DFT results

- F-43m AlSb containing 2.7×10²⁰ cm⁻³ of Zn_Al defects (1.56% of Al sites), neutral dopant repeated periodically, cell clamped at the dopant-free r2SCAN+rVV10 lattice, SO coupling ignored: TASK on r2SCAN geometries (remark: the same calculation in HSE06 missed its lab check) optical effective mass (undoped host with as many holes in rigid bands) 0.394 m_e, unscreened plasma energy (undoped host with as many holes in rigid bands) 0.967 eV
- BP (F-43m) at 3.12% Ge occupancy of the P site (1.3×10²¹ Ge atoms per cm³), periodic neutral impurities, r2SCAN lattice of the undoped host, spin-orbit coupling neglected: r2SCAN (remark: the same calculation in HSE06 missed its lab check) optical effective mass (undoped host with as many holes in rigid bands) 0.416 m_e, unscreened plasma energy (undoped host with as many holes in rigid bands) 2.11 eV
- 2H-WSe2:Cl (P63/mmc, 6.25% Se-site substitution, [Cl] = 2.0×10²¹ cm⁻³), layered crystal in bulk form, neutral dopant superlattice, r2SCAN+rVV10 cell parameters of the undoped host, SOC excluded: HSE06 on r2SCAN+rVV10 geometries (remark: this method missed its lab check; the sampled k-points may miss some valleys) optical effective mass (undoped host with as many electrons in jellium) 0.568 m_e, unscreened plasma energy (undoped host with as many electrons in jellium) 2.21 eV
- GaAlAs2 (P-4m2) with a substitutional Mg concentration of 6.8×10²⁰/cm³ (6.25% of Ga lattice sites), non-SOC calculation, ordered alloy host at its undoped r2SCAN lattice constants, periodic neutral impurity array: TASK on r2SCAN geometries (remark: the same calculation in HSE06 missed its lab check) optical effective mass (undoped host with as many holes in rigid bands) 0.479 m_e, unscreened plasma energy (undoped host with as many holes in rigid bands) 1.40 eV
- GaP (F-43m) at 6.25% S occupancy of the P site (1.5×10²¹ S atoms per cm³), periodic neutral impurities, r2SCAN lattice of the undoped host, spin-orbit coupling neglected: TASK on r2SCAN geometries (remark: the same calculation in HSE06 missed its lab check) optical effective mass (undoped host with as many electrons in rigid bands) 0.399 m_e, unscreened plasma energy (undoped host with as many electrons in rigid bands) 2.31 eV
- 2H-WSe2 (P63/mmc) with Sb on 1% of the Se sites (3.2×10²⁰ cm⁻³), bulk layered crystal, periodic array of neutral dopants, at the undoped r2SCAN+rVV10 lattice, no spin-orbit coupling: r2SCAN on r2SCAN+rVV10 geometries (remark: the same calculation in HSE06 missed its lab check; the sampled k-points may miss some valleys) optical effective mass (undoped host with as many holes in jellium) 0.858 m_e, unscreened plasma energy (undoped host with as many holes in jellium) 0.720 eV
- F-43m AlAs containing 6.8×10²⁰ cm⁻³ of Si_Al defects (3.12% of Al sites), periodic neutral impurities, r2SCAN lattice of the undoped host, spin-orbit coupling neglected: TASK on r2SCAN geometries (remark: the same calculation in HSE06 missed its lab check) optical effective mass (undoped host with as many electrons in rigid bands) 0.388 m_e, unscreened plasma energy (undoped host with as many electrons in rigid bands) 1.56 eV
- InAlP2:Si (space group P-4m2) with Si substituting 6.25% of P, [Si_P] = 1.4×10²¹ cm⁻³, non-SOC calculation, ordered alloy host at its undoped r2SCAN lattice constants, periodic neutral impurity array: TASK on r2SCAN geometries (remark: the same calculation in HSE06 missed its lab check) optical effective mass (undoped host with as many holes in jellium) 0.684 m_e, unscreened plasma energy (undoped host with as many holes in jellium) 1.66 eV
- V-substituted SiGe (F-43m, 1.56% V occupancy on the Ge site, 3.7×10²⁰ cm⁻³), non-SOC calculation, ordered alloy host at its undoped r2SCAN lattice constants, periodic neutral impurity array: r2SCAN (remark: the same calculation in HSE06 missed its lab check) optical effective mass (undoped host with as many holes in rigid bands) 0.298 m_e, unscreened plasma energy (undoped host with as many holes in rigid bands) 1.30 eV
- α-Ga2O3 (R-3c) with Nb on 1.56% of the Ga sites (6.5×10²⁰ cm⁻³), periodic array of neutral dopants, at the undoped r2SCAN lattice, no spin-orbit coupling: r2SCAN (remark: the same calculation in HSE06 missed its lab check; dopant states pin the Fermi level, so the carrier count is an estimate) optical effective mass (undoped host with as many electrons in rigid bands) 0.301 m_e, unscreened plasma energy (undoped host with as many electrons in rigid bands) 0.826 eV
- α-Ga2O3 (R-3c) with F/(F+O) = 4.17% (2.6×10²¹ cm⁻³), periodic neutral impurities, r2SCAN lattice of the undoped host, spin-orbit coupling neglected: r2SCAN (remark: the same calculation in HSE06 missed its lab check) optical effective mass (undoped host with as many electrons in rigid bands) 0.538 m_e, unscreened plasma energy (undoped host with as many electrons in rigid bands) 2.58 eV
- 3C-SiC (space group F-43m) doped with 1.5×10²¹ cm⁻³ O occupying 3.12% of the C sites, non-SOC calculation, ordered array of charge-neutral dopants, undoped r2SCAN cell parameters, dopant point group 3m: HSE06 on r2SCAN geometries (remark: this method missed its lab check; another form is close in energy, and other methods may prefer it) optical effective mass (undoped host with as many electrons in rigid bands) 0.402 m_e, unscreened plasma energy (undoped host with as many electrons in rigid bands) 3.22 eV
- cubic SrTiO3 (Pm-3m) with Ta on 3.7% of the Ti sites (6.2×10²⁰ cm⁻³), periodic array of neutral dopants, at the undoped r2SCAN lattice, no spin-orbit coupling: r2SCAN (remark: the same calculation in HSE06 missed its lab check; forms that distort the whole host were lower) optical effective mass (undoped host with as many electrons in rigid bands) 0.714 m_e, unscreened plasma energy (undoped host with as many electrons in rigid bands) 1.10 eV
- P4̅m2 InAlP2 with Te at 6.8×10²⁰ cm⁻³ on 3.12% of P sites, non-SOC calculation, ordered alloy host at its undoped r2SCAN lattice constants, periodic neutral impurity array: LAK on r2SCAN geometries (remark: the same calculation in HSE06 missed its lab check; the sampled k-points may miss some valleys) optical effective mass (undoped host with as many electrons in jellium) 0.463 m_e, unscreened plasma energy (undoped host with as many electrons in jellium) 1.42 eV
- hexagonal 2H-MoSe2 (P63/mmc) with Mo sites 4.17% occupied by V (6.7×10²⁰ dopants/cm³), layered crystal in bulk form, neutral dopant superlattice, r2SCAN+rVV10 cell parameters of the undoped host, SOC excluded: r2SCAN on r2SCAN+rVV10 geometries (remark: the same calculation in HSE06 missed its lab check) optical effective mass (undoped host with as many holes in rigid bands) 1.00 m_e, unscreened plasma energy (undoped host with as many holes in rigid bands) 0.963 eV
- α-Ga2O3 (R-3c) with Cl/(Cl+O) = 2.08% (1.3×10²¹ cm⁻³), periodic neutral impurities, r2SCAN lattice of the undoped host, spin-orbit coupling neglected: HSE06 on r2SCAN geometries (remark: this method missed its lab check) optical effective mass (undoped host with as many electrons in rigid bands) 0.422 m_e, unscreened plasma energy (undoped host with as many electrons in rigid bands) 2.06 eV
- BP (F-43m) at 3.12% Te occupancy of the P site (1.3×10²¹ Te atoms per cm³), periodic neutral impurities, r2SCAN lattice of the undoped host, spin-orbit coupling neglected: TASK on r2SCAN geometries (remark: the same calculation in HSE06 missed its lab check) optical effective mass (undoped host with as many electrons in rigid bands) 0.387 m_e, unscreened plasma energy (undoped host with as many electrons in rigid bands) 2.19 eV